Computed values

r2SCAN, for the best-conducting or the mean polarisation gives La$_2$Ni$_3$ZnSi$_4$ (P$\bar{4}$m2) (remark: above a zero of ε1 at 1.62 eV that is too damped to count) a lowest plasmon resonance energy (max-conductivity or avg. polarization) of 15.12 eV.
r2SCAN, for the best-conducting or the mean polarisation gives Ca$_4$Au$_5$Ge$_3$ (Pm) (remark: above a zero of ε1 at 1.59 eV that is too damped to count) a lowest plasmon resonance energy (max-conductivity or avg. polarization) of 12.57 eV.
r2SCAN+rVV10, for the best-conducting or the mean polarisation gives Ti$_2$NiB$_2$ (Cmmm) (remark: above a zero of ε1 at 1.38 eV that is too damped to count) a lowest plasmon resonance energy (max-conductivity or avg. polarization) of 20.73 eV.
r2SCAN, for the best-conducting or the mean polarisation gives PuIn5 (Cmmm) a lowest plasmon resonance energy (max-conductivity or avg. polarization) of 11.77 eV.
r2SCAN, for the best-conducting or the mean polarisation gives SrInBi (P4/nmm) (remark: above a zero of ε1 at 0.49 eV that is too damped to count) a lowest plasmon resonance energy (max-conductivity or avg. polarization) of 10.28 eV.
r2SCAN, for the best-conducting or the mean polarisation predicts that SmPtGe2 (Immm) (remark: above a zero of ε1 at 1.21 eV that is too damped to count) has a lowest plasmon resonance energy (max-conductivity or avg. polarization) of 15.99 eV.
r2SCAN, for the best-conducting or the mean polarisation predicts that LaPd$_6$Sn$_4$ (P$\bar{6}$m2) (remark: above a zero of ε1 at 2.00 eV that is too damped to count) has a lowest plasmon resonance energy (max-conductivity or avg. polarization) of 12.92 eV.
r2SCAN, for the best-conducting or the mean polarisation predicts that YAgAl$_2$ (R$\bar{3}$m) (remark: above a zero of ε1 at 1.39 eV that is too damped to count) has a lowest plasmon resonance energy (max-conductivity or avg. polarization) of 13.50 eV.